DFT results

When an ordered monolayer of the alcohol C12H26O (R-OH → RO* + ½ H2, R = dodecyl) on bare Co(0001) (3.81 molecules per nm², 1 per cell) is calculated with optB88-vdW on rev-vdW-DF2 geometries (remark: not checked against measurements; uncertain by about 0.2 μB), the change in the ferromagnetic slab's spin moment on coating is 0.0 μB per molecule.
We ran rev-vdW-DF2 on an ordered monolayer of the alkyne C12H5F17 (R-C≡CH → RCC* + ½ H2, R = 1H,1H,2H,2H-perfluorodecyl) on pristine Ni(111) (3.21 molecules/nm², 1 per cell) (remark: not checked against measurements; uncertain by about 0.2 μB) and found that its change in the ferromagnetic slab's spin moment on coating is -1.3 μB per molecule.